Simulation summary

| Formula | Case | Method | Remark | Result |
|---|---|---|---|---|
| subsurface interstitial P in stepped Ir(211) | P coverage of 1.4 atoms/nm², most favorable site 2.15 to 4.3 Å beneath the surface | BEEF-vdW on rescaled rev-vdW-DF2 geometries | the same calculation in rev-vdW-DF2 missed its lab check on pure metals; metastable, as a structure with a displaced host atom lies over 1 eV lower | P absorption energy E_abs referenced to gas-phase PH3 − 3/2 H2 (negative values are exothermic) 2.53 eV; energy with respect to surface-adsorbed P 5.07 eV |
| subsurface interstitial N under the Si-terminated PtSi(011) surface | axes b < a < c, 1.3 N atoms/nm², most stable site up to 2.37 Å deep | rev-vdW-DF2 | this method missed its lab check on pure metals; a whole plane shifted sideways, so it may depend on the slab's size | N absorption energy E_abs referenced to gas-phase NH3 − 3/2 H2 (negative values are exothermic) 1.96 eV |
| subsurface interstitial F under the Al-terminated NiAl(100) surface | 1.5 F atoms/nm², most stable site up to 2.15 Å deep | BEEF-vdW on rescaled rev-vdW-DF2 geometries | the same calculation in rev-vdW-DF2 missed its lab check on pure metals; the clean slab may be magnetic | E_abs of F (gas ref. HF − 0.5 H2, exothermic negative) 1.83 eV |
| subsurface interstitial B under the Ni-terminated δ-Ni2Si(100) surface | axes b < a < c, 1.9 B atoms/nm², most stable site up to 2.15 Å deep | r²SCAN+rVV10 on rescaled rev-vdW-DF2 geometries | the same calculation in rev-vdW-DF2 missed its lab check on pure metals; the clean slab may be magnetic | B absorption energy E_abs referenced to gas-phase BH3 − 3/2 H2 (negative values are exothermic) -1.08 eV |
| interstitial boron just below the scandium-terminated (010) surface of ScSi | axis convention c < a < b, Γ_B = 1.7 nm⁻², preferred site between 2.15 and 4.3 Å deep | BEEF-vdW on rescaled rev-vdW-DF2 geometries | the same calculation in rev-vdW-DF2 missed its lab check on pure metals | B absorption energy E_abs referenced to gas-phase BH3 − 3/2 H2 (negative values are exothermic) 0.50 eV; energy with respect to surface-adsorbed B -0.26 eV |
| O at a subsurface interstitial site of the Al/Rh-terminated RhAl(110) surface | most stable subsurface site within 2.15 Å of the surface, 1.3 O per nm² | RPBE on rescaled rev-vdW-DF2 geometries | the same calculation in rev-vdW-DF2 missed its lab check on pure metals | absorption energy E_abs (O from gaseous H2O minus H2, negative values exothermic) 3.06 eV; energy with respect to surface-adsorbed O 3.33 eV |
| interstitial boron just below the silicon-terminated (10-12) surface of NbSi2 | B coverage of 1.0 atoms/nm², most favorable site 2.15 to 4.3 Å beneath the surface | RPBE on rescaled rev-vdW-DF2 geometries | the same calculation in rev-vdW-DF2 missed its lab check on pure metals | B absorption energy E_abs referenced to gas-phase BH3 − 3/2 H2 (negative values are exothermic) -0.46 eV; energy with respect to surface-adsorbed B 0.46 eV |
| Cl at a subsurface interstitial site of the Si/Ti-terminated Ti5Si3(0001) surface | Cl coverage of 2.1 atoms/nm², most favorable site 2.15 to 4.3 Å beneath the surface | r²SCAN+rVV10 on rescaled rev-vdW-DF2 geometries | the same calculation in rev-vdW-DF2 missed its lab check on pure metals; the slab may have a lower magnetic state | E_abs of Cl (gas ref. HCl − 0.5 H2, exothermic negative) -0.89 eV; energy with respect to surface-adsorbed Cl 2.04 eV |
| interstitial P in the Mo(100) subsurface | P coverage of 1.3 atoms/nm², most favorable site 2.15 to 4.3 Å beneath the surface | RPBE on rescaled rev-vdW-DF2 geometries | the same calculation in rev-vdW-DF2 missed its lab check on pure metals | P absorption energy E_abs referenced to gas-phase PH3 − 3/2 H2 (negative values are exothermic) 3.30 eV; energy with respect to surface-adsorbed P 6.22 eV |